DFT results

With r²SCAN, we obtain for HfZr2Si2 (P4/mbm) a quadrupole coupling size (Zr) of 2.10 MHz, a highest NQR line (Zr) of 0.595 MHz, a field gradient Vzz (Si) of 2.02 ×10²¹ V/m² and a field gradient's asymmetry (Si) of 0.16.

Calculations on rhombohedral AlMn₂Pd₄Sn (#166) with r²SCAN yield a quadrupole coupling size (Al) of 1.17 MHz, a highest NQR line (Al) of 0.350 MHz, a field gradient Vzz (Sn) of -0.55 ×10²¹ V/m² and a field gradient's asymmetry (Sn) of 0.00.

With r²SCAN, we obtain for hexagonal Ge₂In₃La₃Mn (#189) a quadrupole coupling size (Mn) of 20.7 MHz, a highest NQR line (Mn) of 6.21 MHz, a field gradient Vzz (In) of -11.1 ×10²¹ V/m², a field gradient's asymmetry (In) of 0.07, a quadrupole coupling size (In) of 207 MHz and a highest NQR line (In) of 34.5 MHz.

With r²SCAN, we obtain for tetragonal GaLa₂Pt₃Zn₄ (#115) a quadrupole coupling size (Ga) of 20.2 MHz and a highest NQR line (Ga) of 10.1 MHz.

With r²SCAN, we obtain for tetragonal CrMo₄V₄ (#139) a quadrupole coupling size (Cr) of 3.56 MHz and a highest NQR line (Cr) of 1.78 MHz.

Calculations on monoclinic S₄SbTi (#10) with r²SCAN+rVV10 yield a quadrupole coupling size (Sb) of 38.2 MHz and a highest NQR line (Sb) of 10.6 MHz.

With r²SCAN+rVV10, we obtain for triclinic C₁₈H₁₂BrN₅O (#2) a quadrupole coupling size (Br) of 545 MHz and a highest NQR line (Br) of 273 MHz.

Calculations on hexagonal Cu₂Mg₃PdY₃ (#189) with r²SCAN yield a quadrupole coupling size (Cu) of 12.6 MHz and a highest NQR line (Cu) of 6.30 MHz.